DFT results

crystal; symmetry; functional; mean atoms-in-molecules (AIM) basin volume for Cs [Å^3]; mean atoms-in-molecules (AIM) basin volume for Cu [Å^3]; mean atoms-in-molecules (AIM) basin volume for Zr [Å^3]; mean atoms-in-molecules (AIM) basin volume for S [Å^3]
orthorhombic ZrCu2Cs2S4; C222; r2SCAN+rVV10; 34.3; 14.7; 13.7; 29.3